Calculated properties

Task: estimate the CCSD(T)//ωB97X-D3(BJ) result for the homogeneous gas-phase protolytic reaction between SiBr4 and HCOOH producing SiBr3OCHO and HBr.
Answer: ΔH of reaction at 298 K -5.9 kJ mol⁻¹

Task: estimate the r2SCAN-D4//ωB97X-D3(BJ) result for the gas-phase oxidative addition Rh(EtCp) + SiH4 → RhH(EtCp)(SiH3) (remark: the same calculation in ωB97M-V missed its lab check on transition metals' reaction enthalpies).
Answer: ΔH of reaction at 298 K -244.5 kJ mol⁻¹

Task: estimate the r²SCAN result for an O atom (bonded to 4 Zn; 3.03 Å from the defect) at interstitial H (charge -1; as H on metal; nearest metals Zn at 1.6 Å, Zn at 1.9 Å, Ga at 2.2 Å, Ga at 3.0 Å and Ga at 3.1 Å) in amorphous oxide of Ga and Zn in the atomic ratio 1:1 (remark: not checked against measurements; a learned potential made the glass; usually not the lowest form at this charge; without the cell's charged background, about 0.2 eV higher per unit of positive charge; with the core hole its sign may differ).
Answer: initial-state ΔBE(O 1s) vs. the O mean in the defect-free film -0.06 eV and defect-induced initial-state shift in the O 1s binding energy of the same atom -0.02 eV

Q: What does HSE06 on r2SCAN geometries give for the intrinsic SF on (111) in ZnS in F-43m, #216 (with a periodicity of 44 Å) (remark: a shift away from the gap comes only from the repetition)?
A: The calculated decrease in band gap is -0.006 eV, the VBM shift relative to the perfect crystal is 0.005 eV and the CBM shift relative to the perfect crystal is 0.011 eV.

Q: What does ωB97X-D3(BJ) give for the transition state of the gas-phase reaction RuO4 + SiH3NHSiH3 → RuO3(N(SiH3)2)(OH) (singlet path; second reactant: a molecular model of an imide bridge; surface modeled: silicon nitride) (remark: spin-contaminated)?
A: The imaginary frequency ν‡ (absolute value) is 1501 cm⁻¹, the overall charge on the first reactant's atoms by Hirshfeld (stockholder) partitioning is 0.06 e and the magnitude of the net spin population on the first reactant's atoms is 0.16.

Q: What does r2SCAN+rVV10 give for wurtzite GaN alloyed with In at 16.7% of the cation sites ((0001) film, in-plane biaxial strain +1%, a single quasi-random Ga40In8N48 configuration)?
A: The average Born effective charge of Ga perpendicular to the c axis is 2.68 e, the average Born effective charge of Ga along the c axis is 2.79 e, the average Born effective charge of In perpendicular to the c axis is 2.77 e, the average Born effective charge of In along the c axis is 2.97 e, the average Born effective charge of N perpendicular to the c axis is -2.69 e and the average Born effective charge of N along the c axis is -2.82 e.

Q: What does r2SCAN+rVV10//rev-vdW-DF2 give for Ru(CH3NC(CH3)NCH2) adsorbed on Ru/Si-terminated CsCl-type RuSi(110) (remark: the same calculation in rev-vdW-DF2 missed its lab check)?
A: The E_f (vs. Ru(s), CH4(g), NH3(g), H2(g)) is 5.45 eV.

Task: estimate the r2SCAN+rVV10 result for the reaction SiF4(g) → SiF3* + F* (dissociative adsorption; SiF3 goes to the C atom and F to the Si atom) at an atom of a step's edge and a top atom bonded to it (bare C and bare Si) on H-covered 4H-SiC(0001) with bilayer steps, apart from the reacting sites (cell cross-section 2.62 nm² parallel to the surface) (remark: this method missed its lab check on barriers).
Answer: Ea (relative to the adsorbed state) 0.08 eV, ETS − E(separated reactants) -0.28 eV, reverse activation barrier Ea(rev) 2.37 eV and overall activation energy, largest rise from any state to a later one 0.08 eV

Task: estimate the CCSD(T)//ωB97X-D3(BJ) result for dissociative electron attachment to gas-phase MoFCl yielding MoF⁻ + Cl (remark: not checked against measurements; a ground state's spin is unsure).
Answer: reaction threshold energy from thermochemistry at 0 K 3.11 eV

Q: What does r2SCAN+rVV10 give for the band of the symmetric Si-H stretch of SiH3 bonded to Ge (2 modes per cell) at the reacting site after the step Si2H6(g) → SiH3* + SiH3* (at the two atoms of one dimer (bare Ge and bare Ge)) on otherwise H-covered Si(001)-2×1 (2.4 nm² cell) (remark: not checked against measurements; this method's intensities are noisy on Si and Ge, and weak ones by twofold or more; the product may have lower forms)?
A: The IIR per cell (E ⊥ surface) is 49 km/mol.

Q: What does HSE06 on r2SCAN geometries give for 3C-SiC (F-43m) at a substitutional Sn doping level of 7.6×10²⁰/cm³ (1.56% of Si sites) (periodic dopants in the neutral charge state, lattice vectors of the r2SCAN-relaxed undoped host, spin-orbit effects omitted) (remark: this method missed its lab check)?
A: The calculated ΔEg on doping (host-like band edges) is -0.006 eV.

Task: estimate the r²SCAN result for an In atom (neighbours O at 2.10, 2.16, 2.20 and 2.37 Å; nearest metal Zn at 2.94 Å; 1.84 Å from the defect) with the most spin in its sphere at an O vacancy (charge +1; the missing O was bonded to 2 In and 2 Zn; nearest metals In at 1.8 Å, Zn at 2.0 Å, In at 2.6 Å, Zn at 3.0 Å and Zn at 3.0 Å) in amorphous oxide of In and Zn in the atomic ratio 1:2 (remark: a learned potential made the glass; this form is never the stable one in HSE06).
Answer: l = 0 component of the spin population in the atom's PAW augmentation sphere 0.087 electrons, p-orbital spin population in the atom's PAW sphere 0.075 electrons and on-site d spin population (PAW sphere) 0.008 electrons

Task: estimate the ωB97M-V//ωB97X-D3(BJ) result for the gas-phase dissociative electron attachment e⁻ + Ir(MeCp)(CO)2 → Ir(MeCp)(CO)⁻ + CO (remark: not checked against measurements).
Answer: reaction threshold energy from thermochemistry at 0 K 1.32 eV

Task: estimate the ωB97M-V//ωB97X-D3(BJ) result for the gas-phase dissociation SnCl2(PMe3)⁺ → SnCl2⁺ + PMe3 (remark: not checked against measurements).
Answer: ΔE of dissociation at 0 K 3.08 eV

Q: What does LAK on r2SCAN geometries give for a Ga atom (bonded to 5 O; to 4 O without the defect; 2.56 Å from the defect) at an O vacancy holding two H (charge +2; as one H on metal and a hydroxyl; the missing O was bonded to 1 In and 2 Ga; nearest metals Ga at 1.9 Å, Ga at 2.1 Å, In at 2.3 Å, Zn at 2.9 Å and Zn at 3.1 Å) in amorphous InGaZnO4 (remark: such values missed their lab check; a learned potential made the glass; includes a lasting rearrangement of the glass)?
A: The C_Q (e²qQ/h) of ⁷¹Ga is -29.1 MHz.

Task: estimate the r2SCAN+rVV10 result for the reaction HCl(g) → HCl(surface, split or whole) on HCl/hydroxylated In2O3(111) (bixbyite, 4.5 HCl per nm² adsorbed on a surface with 3.4 bridging OH per nm²) (simulation cell with a 1.78 nm² cross-section parallel to the surface) (remark: not checked against measurements; a rebuilt layer, which a real surface needn't reach).
Answer: mean reaction energy between zero coverage and this coverage -1.65 eV and interval-averaged reaction energy (coverage from 3.4/nm² to the current coverage) -1.32 eV

Task: estimate the r2SCAN+rVV10 result for the reaction B-O + H2O → B-OH + H-O of one molecule with one B-O bond in borophosphosilicate glass with a 3:2:14 molar ratio of boron to phosphorus to silicon (model composition Si28B6P4O75) (at one 1.36 Å bond picked for a low product, with the attacked B bonded to 3 O, and the leaving O to 1 B and 1 Si at an angle of 149° to the bond, before the molecule comes) (remark: the glass is a bond-switching model).
Answer: atoms-in-molecules (AIM) charge on the B undergoing attack 2.44 e and q_Bader(leaving O) -1.63 e

Q: What does optB88-vdW//rev-vdW-DF2 give for scission of surface-bound CHCHO into surface-bound HCO and CH on Cu(111) (remark: the same calculation in rev-vdW-DF2 missed its lab check)?
A: The activation energy from the adsorbed reactant is 1.89 eV.

Task: estimate the LDA result for TiO2 (rutile) ((110) film strained 50% of the way to the lattice of WO2, space group Imma, the ideal rutile cell's axes a ≤ b) (remark: the same calculation in r2SCAN+rVV10 missed its lab check; r2SCAN+rVV10 missed a lab check of how strain shifts anatase's soft mode; undoped rutile TiO2 comes out much too soft).
Answer: soft phonon frequency for polarization along a 126 cm⁻¹, soft-mode frequency ωs in the b direction 126 cm⁻¹, wavenumber of the soft transverse optical phonon polarised along c 118 cm⁻¹, soft-mode fraction of the ionic dielectric constant along a 0.15, relative weight of the soft mode in the phonon part of the permittivity (E ∥ b) 0.15 and relative contribution of the soft mode to the lattice dielectric constant along c 0.28

Q: What does ωB97M-V/SMD//B3LYP-D4 give for the first intermediate in the aqueous cleavage of the Si-O bond of SiH(OSiH3)2-OSiH3 (a cluster model of hydrogen silsesquioxane) by water (3 further explicit waters, in pure water, associative path; at this point: adduct)?
A: The Si–O(leaving group) Wiberg bond index is 0.66, the IAO net charge q(Si) of the central atom is 1.62 e and the intrinsic atomic orbital (IAO) charge of the departing oxygen is -1.00 e.

Q: What does GGA-PBEsol give for wurtzite AlN alloyed with Sc at 27.1% of the cation sites ((0001) film, in-plane biaxial strain +1%, a single quasi-random Al35Sc13N48 configuration) (remark: the same calculation in HSE06 missed its lab check)?
A: The calculated band-gap energy (counting any defect levels) is 3.19 eV.

Task: estimate the scalar-relativistic r2SCAN result for an isolated system of one neutral aluminum atom and one neutral technetium atom (lowest-energy spin-unrestricted solution found).
Answer: total spin squared ⟨S²⟩ at an interatomic distance of 0.5 Å 0.00, total spin squared ⟨S²⟩ at an interatomic distance of 0.6 Å 0.00, total spin squared ⟨S²⟩ at an interatomic distance of 0.7 Å 1.20, total spin squared ⟨S²⟩ at an interatomic distance of 0.8 Å 0.38, total spin squared ⟨S²⟩ at an interatomic distance of 0.9 Å 0.00 and total spin squared ⟨S²⟩ at an interatomic distance of 1 Å 0.00

Q: What does RPBE-D3//r2SCAN+rVV10 give for SiMe3(OEt) adsorbed on α-cristobalite SiO2(101) with 2.4 OSiMe3 and 2.4 OH per nm² (coverage 0.61 per nm², intact) (remark: not checked against measurements; distant slab atoms move, so it may depend on the cell's size; one of several forms of this termination)?
A: The E_ads (negative for stable adsorption) is -0.56 eV.

Task: estimate the HSE06 on r2SCAN+rVV10 geometries result for In-substituted AlN in the zinc blende structure, with an In cation site fraction of 4.17% (relaxed lattice parameters and positions (zero stress), one Al46In2N48 SQS, no configurational averaging) (remark: not checked against measurements).
Answer: VBO vs. wurtzite phase, anion-site alignment -0.12 eV and E_CBM − E_CBM(wurtzite), aligned at the anions -0.81 eV

Task: estimate the ωB97M-V//ωB97X-D3(BJ) result for gaseous NbCl4(OH2) (name: aquatetrachloroniobium) (remark: not checked against measurements).
Answer: ionization energy (adiabatic) 7.63 eV

Task: estimate the scalar-relativistic MP2 result for an isolated system of one neutral phosphorus atom and one neutral molybdenum atom (zero of energy at infinitely separated atoms, lowest electronic state obtained) (remark: not checked against measurements).
Answer: potential energy of interaction with the atoms 1.2 Å apart 42.15 eV, potential energy of interaction with the atoms 1.3 Å apart 26.52 eV, potential energy of interaction with the atoms 1.4 Å apart 15.51 eV, potential energy of interaction with the atoms 1.5 Å apart 8.194 eV, potential energy of interaction with the atoms 1.6 Å apart 3.371 eV and potential energy of interaction with the atoms 1.8 Å apart -1.301 eV

Task: estimate the r²SCAN result for an unsupported (100) film with a thickness of 0.98 nm, made of PtAl in P2_13, #198 (8 atomic layers, both surfaces Al/Pt-terminated and cut 0.92 Å above the next Al/Pt plane, T = 300 K, transport along the higher-conductivity in-plane <100> direction) (remark: not checked against measurements).
Answer: conductance per unit width in the ballistic limit (Fermi energy shifted by -0.2 eV) 4.51 G₀/nm, conductance per unit width in the ballistic limit (Fermi energy shifted by -0.1 eV) 5.04 G₀/nm, conductance per unit width in the ballistic limit (Fermi energy shifted by +0.1 eV) 5.25 G₀/nm and conductance per unit width in the ballistic limit (Fermi energy shifted by +0.2 eV) 4.24 G₀/nm

Task: estimate the r2SCAN on HSE06 geometries result for a C-on-Si substitution neighboring an O-on-N substitution (C_Si–O_N) in β-Si3N4 (charge -2, spin 1/2, on the N site with 3 Si at a mean 1.74 Å, about C1 symmetry, nucleus: Si with 4 N at 1.74 to 1.76 Å, 2.92 Å from the atom with the most spin) (remark: the isotropic part lacks core polarization).
Answer: Fermi-contact hyperfine coupling a for silicon-29 -36.1 MHz and ²⁹Si anisotropic HFCC A_aniso (A∥ = A_iso + 2A_aniso) -2.93 MHz

Task: estimate the rev-vdW-DF2 result for the cyclo[C(CH2CH3)CH2CH2CH2CHCH] surface species on molybdenum (321).
Answer: minimum adsorbate–surface C–Mo distance 2.19 angstrom, minimum adsorbate–surface H–Mo distance 2.04 angstrom, maximum C-C bond length within the adsorbate 1.53 angstrom and carbon–hydrogen bond length in the adsorbate 1.16 angstrom

Q: What does r2SCAN on r2SCAN+rVV10 geometries give for the reaction Hf-O + HF → Hf-F + H-O of one molecule with one Hf-O bond in non-crystalline Hf2Si2O5N2 (at the bond with the lowest TS energy found) (remark: barely checked against measurements; a learned potential made the glass; probably about 0.2 eV too low, to judge by coupled cluster on molecules; the search is unsure in glasses with a metal; the molecule may have easier ways to react; the attacked bond doesn't fully break)?
A: The ETS − E(lowest state of the molecule beside the bond) is 0.11 eV.

Task: estimate the TASK on r2SCAN geometries result for 4H-SiC (P63mc) with Ga on 1.56% of the Si sites (7.6×10²⁰ cm⁻³) (periodic array of neutral dopants, site beside 4 C (hexagonal), at the undoped r2SCAN lattice, site symmetry 3m, no spin-orbit coupling) (remark: not checked against measurements; another form is close in energy, and other methods may prefer it).
Answer: free-hole count per dopant 1

Task: estimate the scalar-relativistic CCSD(T) result for an isolated pair of neutral Ne and Br atoms (lowest electronic state found, relative to the separate atoms) (remark: not checked against measurements).
Answer: potential energy of interaction with the atoms 1.6 Å apart 6.064 eV, potential energy of interaction with the atoms 1.8 Å apart 2.970 eV, potential energy of interaction with the atoms 2 Å apart 1.425 eV, potential energy of interaction with the atoms 2.2 Å apart 0.668 eV, potential energy of interaction with the atoms 2.4 Å apart 0.304 eV and potential energy of interaction with the atoms 2.6 Å apart 0.132 eV